{"compound": "Co(CH3CH(CH2)NC(CH3)NCH(CH3)CH3) adspecies on (0001)-oriented Co", "method": "rev-vdW-DF2", "remark": "this method missed its lab check", "ΔE_form (ref. Co(s), CH4(g), NH3(g), H2(g)) [eV]": 6.74}
{"compound": "bare Cu(111)", "system": "reaction Ru(tmm)(CO)3 → Ru(CO)3* + tmm* (Ru(tmm)(CO)3 = tricarbonyl(trimethylenemethane)ruthenium) at a full inhibitor layer of 1-hexyne (bound by BuCCH → C6H9* + ½ H2; 6.1 per nm²), 1.48 nm² cell, gas at 10 Pa", "method": "transition-state theory on rev-vdW-DF2//r2SCAN+rVV10", "remark": "not checked against measurements; from a constrained structure, not a true saddle; the final products' energy is unknown; the inhibitors move aside, over an unknown barrier; with estimated vibrations", "lg(r_net / s⁻¹) per site, competing pathways excluded, T = 150 °C": -52.7, "lg(r_net / s⁻¹) per site, competing pathways excluded, T = 250 °C": -42.7, "lg(r_net / s⁻¹) per site, competing pathways excluded, T = 350 °C": -35.9}
{"compound": "fcc Ir", "space_group": "Fm-3m", "system": "Y on Ir's site", "method": "r2SCAN meta-GGA", "remark": "the same calculation in PBEsol missed its lab check", "relaxation volume ΔV_rel [Å^3]": 8.2, "slope of the defect formation energy versus biaxial strain in the (111) plane (tensile positive) [meV/%]": -287, "∂E_form/∂ε for [100] uniaxial loading with free lateral relaxation, tensile strain positive [meV/%]": -84}
{"compound": "a-In-Ga-O (In:Ga = 2:1) containing an O_i defect", "system": "at a site where it rests at charge 0 as a peroxide ion, with O bonded to In at 2.18 Å, In at 2.23 Å, In at 2.26 Å, and O bonded to In at 2.17 Å, In at 2.43 Å, In at 2.56 Å, Fermi level at the conduction band minimum, against ½O2", "method": "HSE06 (relaxed in HSE06)", "remark": "a learned potential made the glass; not checked against measurements, and a related check on crystals missed; one site in one model", "E_form, charge state 0 [eV]": 1.14, "E_form, charge state -1 [eV]": 0.78, "E_form, charge state -2 [eV]": -0.47}